Computed values

| crystal | space group | system | functional | remark | result |
|---|---|---|---|---|---|
| yttrium scandium aluminum nitride YScAlN3 | P3m1, no. 156 | uniaxial strain ε = -0.8% along [1-100] | PET-OMat-S+D3(BJ) (machine-learned potential) | - | ΔE vs. the undeformed cell 0.659 meV per atom; σ (uniaxial, tension positive) -2.352 GPa |
| tantalum niobium selenide TaNb2Se6 | C2/m, no. 12 | - | GGA-PBEsol | - | N(E) within ~0.2 eV of EF 0.435 states/eV per atom |
| CHfNZr | P4/mmm, no. 123 | - | GGA-PBEsol | without LO-TO splitting | ω_max(Γ) 550 1/cm |
| WMo3Te8 | Imm2 | -2.25% uniaxial strain along [100] | rev-vdW-DF2 | - | ΔE vs. the undeformed cell 5.224 meV per atom; σ (uniaxial, tension positive) -3.012 GPa |
| intermetallic NaRbAu2 | Fm-3m, no. 225 | - | PET-OMAD-S (machine-learned potential) | without LO-TO splitting | ω_max(Γ) 116 1/cm |
| calcite-type NNaO3 | - | [0001], [11-20] shear strain component = +2.25% | DFT-LDA | doubtful | hole effective mass mh* harmonically averaged over directions 6.562 m0 |
| FeMn2CSn | P4/mmm | +3% uniaxial strain along [100] | GGA-PBE | - | cell volume per atom 11.9 Å³ per atom |
| Ge3Si13 | Cm | -2% uniaxial strain along [100] | GFN1-xTB (tight binding) | - | ΔE vs. the undeformed cell 3.823 meV per atom; σ (uniaxial, tension positive) -2.731 GPa |
| bismuth iron aluminum selenide Bi2FeAlSe6 | R3, no. 146 | - | GGA-PBEsol | - | ΔHf -0.31 eV per atom |
| indium aluminum carbide InAl3C3 | P-6m2, no. 187 | uniaxial strain ε = -1% along [0001] | PET-MAD-S 1.6 (machine-learned potential) | - | cell volume per atom 13.6 Å³ per atom |
| barium tantalum zirconium oxide Ba2TaZrO6 | P4/mmm, no. 123 | - | MACE-MPA-0 (machine-learned potential) | without LO-TO splitting | ω_max(Γ) 520 1/cm |
| GeO6Si2 | C2, no. 5 | - | GGA-PBE | doubtful | hole effective mass mh* harmonically averaged over directions 3.449 m0 |